{"formula": "germanium (space group Fd-3m) substitutionally doped with arsenic to 2.0×10²⁰ atoms/cm³ (0.463 atomic percent)", "case": "neutral dopants in a periodic supercell, undoped r2SCAN lattice parameters, without SOC, CBM taken at L", "xc": "TASK on r2SCAN geometries", "remark": "the same calculation in HSE06 missed its lab check; the sampled k-points may miss some valleys", "absorption-edge upshift ΔE (undoped host + jellium, same electron concentration n) [eV]": 0.296, "electron optical effective mass (undoped host, same electron concentration, jellium background) [m₀]": 0.140, "unscreened ωp of the jellium-compensated pristine host at equal electron concentration [eV]": 1.41}
{"formula": "thermal ALD of Ru on Ru(0001) from Ru(acac)3, then HI, then H2", "case": "doses: 10 Pa for 2 s then 100 Pa for 10 s then 100 Pa for 10 s, with 5 s purges, acac: acetylacetonate", "xc": "a mean-field microkinetic model on r2SCAN+rVV10//rev-vdW-DF2 (worse than guessing on published processes)", "remark": "this model missed its lab check; the model has no sink for the precursor's carbon, so any that stays limits growth; no growth of Ru, with solid C favoured; that may be false, as this functional puts deposition too far uphill", "net Ru gain per ALD cycle at a substrate temperature of 100 °C [atoms/nm²]": 0.00}